The (010) surface of ZrMoP2 [Imm2] (6.8 Å film) was studied in PBEsol, where its workfunction equals 4.56 eV.
Within LDA, a GaBN2(11-20) slab [P3m1] (4.3 Å film) is found to have a computed E_g (direct) of 1.495 eV.
Neutral Ti on the Hf site (Ti_Hf) in HfZrTiN3 [Imm2] (30-atom cell) was studied in rev-vdW-DF2, where its electronic density of states near the Fermi level (within about 0.4 eV) equals 0.402 states/eV per atom.
SiGe3S4Se4 [P1] was studied in LDA, where its a-axis length equals 6.041 Å, its lattice constant b equals 6.062 Å and its c equals 7.807 Å.
Within PBE, neutral Na on the Cd site (Na_Cd) in NaScHgCd [P4mm] (32-atom cell, from the pure elements) (remark: doubtful: it includes the strain energy of another functional's geometry) is found to have an E_f of 0.79 eV.
a MnZn(110) slab [Pm-3m] (6.2 Å film) was studied in LDA, where its electronic density of states near the Fermi level (within about 0.2 eV) equals 0.899 states/eV per atom, its spin polarization near E_F equals -52.63 % and its maximum atom-resolved spin moment equals 3.680 μ_B.
Within PBEsol, neutral Au on the Li site (Au_Li) (next to 8 Li) in Li3Au [Fm-3m] (32-atom cell, Au-rich) (remark: doubtful) is found to have an E_f of -1.17 eV.
An As dopant on a P site (As_P) (next to 4 Ga) in Ga2AlB2P5 [Cm] (1 in 15) was studied in PBE, where its computed largest spacing between adjacent energy levels near the Fermi level equals 0.585 eV and its computed HOMO-LUMO energy gap ΔE_HL equals 0.585 eV.
Within revPBE, the neutral Si vacancy (V_Si) (site 4 of 5) in ordered Ge0.375Si0.625 [P3m1] (32-atom cell, Si-rich) (remark: doubtful: it includes the strain energy of another functional's geometry) is found to have an E_f of 2.33 eV.
Within PET-OMat-S (machine-learned potential), In2Al4As3P3 [P3m1] is found to have a polycrystalline transverse sound velocity of 3.013 km s⁻¹ and a Debye temperature derived from elastic moduli of 346.6 K.
Within r2SCAN, CsRbAgSbCl6 [F-43m] is found to have a directionally averaged hole effective mass (harmonic mean) of 0.395 m0 and a Γ-point frequency of the computational cell's topmost phonon branch of 275.4 cm-1.
Rb3TaO8 [I-42m] was studied in MACE-MPA-0 (machine-learned potential), where its arithmetic mean of the Voigt and Reuss shear moduli equals 16.51 GPa, its aggregate Young's modulus Y (VRH) equals 43.15 GPa, its single-crystal elastic constant C11 equals 68.22 GPa, its single-crystal elastic constant C12 equals 27.51 GPa, its single-crystal elastic constant C13 equals 24.18 GPa and its single-crystal elastic constant C33 equals 51.51 GPa.